Calculated properties

formula; space group; case; method; remark; result
barium lanthanum telluride Ba₃La₂Te₁₀; #139; (112)-oriented surface; r2SCAN+rVV10; -; surface energy 0.49 J/m^2
SiPF₇; #1; -; hybrid DFT (HSE06); -; computed band-gap energy 7.45 eV
yttrium silicide Y₃Si; #166; -; a learned potential, on a structure that the potential relaxed and DFT didn't; -; "equilibrium volume V0 from ML force field relaxation only (no DFT relaxation) 28.82 Å^3/atom; E_f (MLIP energy and geometry, not DFT-relaxed) -0.158 eV per atom; machine-learned force field energy above the hull of competing phases (MLFF-optimised geometry, not optimised by DFT) 365 meV atom⁻¹"
ordered Mg₀.₇₅Hg₀.₂₅Po; #121; temperature: 300; r2SCAN+rVV10; -; "κL along the highest-κ direction at 300 K (r2SCAN, BTE) 0.75 W/m-K; mean κ_lat at 300 K with no phonon–isotope scattering (r2SCAN phonon BTE) 0.72 W/m-K; four-phonon contribution to the total scattering rate of heat-carrying phonons at 300 K (dispersion-corrected r2SCAN) 35 %; phonon MFP at 50% of cumulative κL at 300 K from the Boltzmann transport equation with r2SCAN 11.0 nm; phononic thermal conductivity κph parallel to the crystallographic a axis at 300 K from the BTE at the r2SCAN level 0.75 W/m-K; κph(300 K) parallel to b from the Peierls–Boltzmann equation at the r²SCAN level 0.75 W/m-K"
ε-gallium selenide; -; gap: HSE06, wavelength: 589, thickness: 500; r2SCAN with spin-orbit coupling, by independent particles and with the shift to HSE06's gap; -; "difference in optical absorption threshold between polarizations including spin-orbit interaction 1.18 eV; absorption coefficient at 589 nm with SOC 1.03 per μm; maximum theoretical photovoltaic efficiency of a 500 nm thick absorber layer including spin-orbit coupling 18.1 %; ε∞ (IPA+SOC) 7.11"
Cu4Ge3O8; R-3m; temperature: 600, doping: 21; scattering in proportion to the density of states in r2SCAN with spin-orbit coupling; -; S (p-type, 10²¹ cm⁻³, 600 K, 1/τ ∝ DOS) 163 μV/K
SrBe11As2P6; I-4m2; temperature: 300; Boltzmann equation in r2SCAN+rVV10; -; "isotropic average of the lattice thermal conductivity tensor at 300 K (Boltzmann transport, r2SCAN meta-GGA) 9.01 W/m-K; r2SCAN+vdW average phonon linewidth-to-frequency ratio at 300 K 1.2 %; Wigner coherence term as a fraction of the total lattice thermal conductivity at 300 K (r2SCAN, Boltzmann transport) 6.66 %"
ordered K₀.₅Li₅.₅BP₃O₈; #44; -; r2SCAN with independent particles and HSE06's gap, where absorption reaches 1 per μm; -; photon energy at α = 1 × 10⁴ cm⁻¹ 1.36 eV
lanthanum cobalt nitride LaCoN; #131; double counting: following, bands: r2scan, kelvin: 600; r2SCAN+DMFT at 600 K, paramagnetic, with an assumed rate for phonons; with mostly assumed scattering; DMFT resistivity at 600 K 84 μΩ-cm
HfNb6Mo5; P4/mmm; -; DFT-PBEsol; -; "modulus of rigidity (G) 65 GPa; elastic modulus (E) 176 GPa"
ZrO2; P42/nmc; -; G0W0 from r2SCAN, with spin-orbit coupling where it matters, at 300 K; -; G0W0 hole density-of-states effective mass 9.90 m_e
intermetallic V₂Mn₅Co₂Al₃; #71; -; DFT (r2SCAN); -; compression modulus 108 GPa
ordered AgGeSbSe₂.₅S₀.₅; #7; (010)-oriented surface; DFT (r2SCAN); -; VBM depth below vacuum 5.36 eV
ThHf2O6; C2/m; -; PBE0; -; net magnetization 0.00 Bohr magnetons per atom
intermetallic SrSn₃; #166; -; DFT (r2SCAN); -; "modulus of rigidity (G) 14 GPa; elastic modulus (E) 36 GPa"
scandium zirconium nitride ScZr₃N₄; #221; -; phonons alone in r2SCAN, at 300 K; -; "r2SCAN electron mean free path at 300 K, including any spin-orbit correction 6.7 nm; phonon-limited electrical resistivity at 300 K 12.72 μΩ-cm"
intermetallic Ba₃Al₂Bi₄; #15; temperature: 900, bands: hse06, carriers: holes, doping: 19; strained cells' levels (r2SCAN, without spin-orbit coupling); -; DP constant for holes 1.7 eV
magnesium aluminum silicide MgAl₂Si₂; #164; (011̄2)-oriented surface; DFT (r2SCAN); -; surface energy 0.78 J/m^2
CaScB₃O₇; #4; -; DFT (r2SCAN); -; net magnetization 0.00 Bohr magnetons per atom
diamond cubic silicon; -; -; time-dependent LDA; -; energy loss at the strongest EEL peak by time-dependent density functional theory 16.7 eV
Ba2Pd; P42/mnm; -; DFT (r2SCAN); -; "ratio of the second-largest to the largest principal plasma energy 1; total solar absorptance of a smooth, flat surface 50 %; light transmittance τv of a layer of thickness 10 nm under daylight illumination 58 %; localized surface plasmon resonance quality factor −ε1/ε2 at 633 nm 0.77; reflectance at 633 nm 59 %; reflectivity difference ΔR between polarisations at λ = 633 nm 11 points"
cesium hafnium bismuth antimonide CsHf₃Bi₄Sb; #191; -; DFT (r2SCAN); -; compression modulus 27 GPa
ruthenium beryllium germanide Ru₂Be₃Ge; #123; -; DFT-PBEsol; -; E_form -0.15 eV per atom
thallium yttrium oxide TlYO₃; #73; -; hybrid DFT (HSE06); -; computed lowest direct bandgap 2.05 eV